DFT results

We ran transition-state theory on HSE06-D3(BJ)//r2SCAN+rVV10 on the reaction O-Sn(NMe2)3* + H2O → O-Sn(NMe2)2(OH)* + HNMe2 (co-reactant's ligand exchange; following O-H* + Sn(NMe2)4 → O-Sn(NMe2)3* + HNMe2; the grafted Sn is bonded to one O and one OH of the surface) on hydroxylated rutile SnO2(110) with 4.7 terminal OH and 4.7 bridging OH per nm² (1.29 nm² cell) (remark: r2SCAN+rVV10 missed its lab check on barriers; a barrierless path may exist; a lower path may exist; sensitive to the slab's thickness) and found that its common logarithm of the barrier-crossing frequency per free site, in s⁻¹, from the gas at 1 Torr and 100 °C is -1.9, its common logarithm of the barrier-crossing frequency per free site, in s⁻¹, from the gas at 1 Torr and 200 °C is -1.1, its common logarithm of the barrier-crossing frequency per free site, in s⁻¹, from the gas at 1 Torr and 300 °C is -0.6, its common logarithm of the barrier-crossing frequency per free site, in s⁻¹, from the gas at 1 Torr and 400 °C is -0.2, its log10 k (s⁻¹) for barrier crossing from the adsorbed state, 100 °C is 0.6 and its log10 k (s⁻¹) for barrier crossing from the adsorbed state, 200 °C is 3.2.